DFT results

Task: estimate the transition-state theory on rev-vdW-DF2//r²SCAN+rVV10 result for dimethylbis(methylcyclopentadienyl)hafnium adsorbed on a full inhibitor layer of aniline (bound by aniline → C6H6N* + ½ H2; 5.4 per nm²), less one molecule per cell, on bare Cu(111) (1.48 nm² cell) (remark: not checked against measurements; with estimated vibrations).
Answer: log10 of the rate constant of molecular desorption in s⁻¹ (150 °C) 12.4

Q: What does r²SCAN+rVV10 give for tetrakis(dimethylamido)hafnium adsorbed on a full inhibitor layer of aniline (bound by aniline + OH* → C6H6N* + H2O; 4.9 per nm²), less one molecule per cell, on hydroxylated wurtzite ZnO(0001), with 5.6 bridging OH per nm² (1.44 nm² cell) (remark: not checked against measurements; the polar slab has an unscreened field)?
A: The molecular adsorption energy (negative if bound) is -0.70 eV.

Q: What does transition-state theory on r²SCAN+rVV10 give for TiI4 adsorbed on a full inhibitor layer of (dimethylamino)trimethylsilane (bound by SiMe3(NMe2) + H* → SiC3H9* + C2H7N; 0.7 per nm²) on methylated amorphous SiO2 (a model of SiOCH), with 2.8 Si-CH3 and 1.4 OH per nm² (1.45 nm² cell, gas at 10 Pa) (remark: not checked against measurements; one patch of a glass that a learned potential made; the slab may have a lower form; with estimated vibrations)?
A: The log10 of the equilibrium fractional coverage by the intact molecule, ignoring reactions (400 °C) is -10.0.

Task: estimate the transition-state theory on optB88-vdW//r²SCAN+rVV10 result for the reaction Hf(NMe2)4 → C8H23HfN4* + H* (by C-H scission; Hf(NMe2)4 = tetrakis(dimethylamido)hafnium) at a full inhibitor layer of (3-aminopropyl)triethoxysilane (bound by APTES → SiC7H18NO2* + C2H5O*; 1.3 per nm²), less one molecule per cell, on bare W(110) surface (10 Pa gas pressure, 1.48 nm² cell) (remark: not checked against measurements; an unconfirmed saddle; with estimated vibrations).
Answer: log10 of the net rate per site in s⁻¹, ignoring competing reactions (150 °C) 4.1, log10 of the net rate per site in s⁻¹, ignoring competing reactions (250 °C) 4.1 and log10 of the net rate per site in s⁻¹, ignoring competing reactions (350 °C) 4.0

Q: What does transition-state theory on r²SCAN+rVV10 give for tricarbonyl(trimethylenemethane)ruthenium adsorbed on a full inhibitor layer of 1,2-ethanedithiol (bound by ethanedithiol → C2H5S2* + ½ H2; 3.4 per nm²), less one molecule per cell, on pristine TiN(100) (1.78 nm² supercell) (remark: not checked against measurements; the reference layer relaxed to a lower form; with estimated vibrations)?
A: The Arrhenius activation energy of molecular desorption (250 °C) is 0.91 eV, the log10 of the prefactor of molecular desorption in s⁻¹ (250 °C) is 19.3, the log10 of the rate constant of molecular desorption in s⁻¹ (150 °C) is 8.5, the log10 of the rate constant of molecular desorption in s⁻¹ (250 °C) is 10.6 and the log10 of the rate constant of molecular desorption in s⁻¹ (350 °C) is 12.0.

Task: estimate the transition-state theory on HSE06-D3(BJ)//r²SCAN+rVV10 result for the reaction N-H* + Ru(dmbd)(CO)3 → N-Ru(CO)3(dmbd·H)* (Ru(dmbd)(CO)3 = tricarbonyl(2,3-dimethylbutadiene)ruthenium) on amorphous Si3N4 bearing 4.3 fluorine atoms and 4.3 NH groups per square nanometer (10 Pa gas pressure, 1.16 nm² cell) (remark: r2SCAN+rVV10 missed its lab check on sticking probabilities; its edge-sharing tetrahedra may be unusually reactive; one patch of a glass that a learned potential made; the slab has a lower form; with estimated vibrations).
Answer: log10 of the rate constant of the reaction from the adsorbed state in s⁻¹ (250 °C) -7.7

Q: What does optB88-vdW//r²SCAN+rVV10 give for the reaction O-H* + Ru(EtCp)2 → O-Ru(EtCp)* + EtCpH (Ru(EtCp)2 = bis(ethylcyclopentadienyl)ruthenium) on hydroxylated monoclinic HfO2(-111) surface with 2.3 terminal and 2.3 bridging OH groups per nm² (1.31 nm² supercell) (remark: r2SCAN+rVV10 missed its lab check on barriers)?
A: The activation barrier (from the adsorbed state) is 1.90 eV and the transition-state energy (relative to the separated reactants) is 0.73 eV.

Q: What does transition-state theory on HSE06-D3(BJ)//r²SCAN+rVV10 give for the reaction O-H* + RuCp2 → O-Ru(C5H5)* + CpH (RuCp2 = bis(cyclopentadienyl)ruthenium) on native oxide of molybdenum, modeled as amorphous MoO3 with 4.1 OH per nm² (10 Pa gas pressure, 1.46 nm² cell) (remark: r2SCAN+rVV10 missed its lab check on sticking probabilities; a structure isn't fully relaxed; an electron probably moves on adsorption; an upper limit; from a constrained structure, not a true saddle; its electronic state is in doubt; one patch of a glass that a learned potential made; the adsorbed molecule is an ion; with estimated vibrations)?
A: The log10 of the rate constant of the reaction from the adsorbed state in s⁻¹ (250 °C) is -17.8.